Computed values

orthorhombic silver niobate (space group Cmcm) / HSE06 with spin-orbit coupling where it matters, at 300 K / m*_DOS,e (HSE06) 0.88 m0
tetragonal AgNiTi₄ (space group P4/mmm) / DFT (PBEsol) / V/N 15.4 Å^3/atom
orthorhombic Al₇Ag₅Ca (space group Imm2) / r2SCAN meta-GGA / formation energy from the elements -0.15 eV atom⁻¹
tetragonal PrSeF (space group P4/nmm) / HSE06 hybrid DFT (remark: 4f levels left out) / calculated energy band gap 1.74 eV
monoclinic VS₂H (space group P2₁/m) / r2SCAN meta-GGA / formation energy from the elements -0.83 eV atom⁻¹
CuCd2GaSe4 (space group I-42m) / an optimally tuned hybrid (PBE-based) / tuned short-range exact-exchange admixture 32.3 % / mean-square spread of the Wannier orbital chosen for optimal tuning 2.84 Å²
hexagonal Zr₁₄Te₁₃ (space group P6̄m2), no spin / r2SCAN meta-GGA / V/N 24.3 Å^3/atom
tetragonal Ga₂Sr₃O₆ (space group I4/mmm), (100)-oriented surface / r2SCAN meta-GGA / E_surf 0.98 J/m²